Co1 Pt1 [Cmcm]; DFT (r2SCAN); partial DOS of Co 3d states at E_F per eV and Co atom 0.74; partial DOS of Pt 5d states at E_F per eV and Pt atom 0.29
Au2 Rb2 Sn1 [C2/c]; DFT (r2SCAN); Fermi-level DOS including spin-orbit effects 0.23 per eV per atom
PdF5 [C2/c]; r²SCAN+rVV10 shifted to the HSE06 gap; refractive index at 10° from [001] at a wavelength of 589 nm 1.29; n_b(589 nm) 1.92; refractive index at 589 nm for light polarized at 12° to a 3.01
Ca2InGaF8 [P2/m]; DFT (r2SCAN); effective mass of electrons 0.84 mₑ
Pa1 Rb3 Te4 [Cmmm]; r²SCAN+rVV10; formation energy relative to the convex hull 15 meV/atom; E_coh per atom 3.61 eV atom⁻¹; density ρ 4.94 g/cm3; formation enthalpy with spin-orbit coupling -1.199 eV atom⁻¹
δ′-strontium metasilicate; GW (G₀W₀@r²SCAN); calculated band gap E_g 7.8 eV
Al4 Fe3 Pd1 [P2/m]; DFT (r2SCAN); bulk modulus B_0 132 GPa
Cu5 Ga4 Sr2 [Fmmm]; DFT (r2SCAN); Im ε_inter at ħω = 0.5 eV 49; Im ε_inter at ħω = 0.75 eV 32; Im ε_inter at ħω = 1 eV 29; Im ε_inter at ħω = 1.25 eV 38; Im ε_inter at ħω = 1.5 eV 26; Im ε_inter at ħω = 2 eV 17
C14H26N2O8 [C2]; r²SCAN with spin–orbit coupling; spin-splitting energy ΔE (VB) 1 meV; conduction-electron spin splitting 0.00 meV
Br2 Pd1 Po1 [P2_1/m]; hybrid DFT (HSE06); calculated minimum direct band gap 1.41 eV; calculated E_g^SOC 0.81 eV; calculated min. direct gap (incl. SOC) 1.20 eV
Cr1 K1 P2 S3 Se4 [C2]; r²SCAN+rVV10; mean atoms-in-molecules (AIM) basin volume for K 23.0 Å3; mean atoms-in-molecules (AIM) basin volume for Cr 10.5 Å3; mean atoms-in-molecules (AIM) basin volume for P 12.8 Å3; mean atoms-in-molecules (AIM) basin volume for Se 33.3 Å3; mean atoms-in-molecules (AIM) basin volume for S 27.6 Å3
Cs1 F2 H4 N1 [Pnma]; DFT (r2SCAN); bulk modulus B_0 18 GPa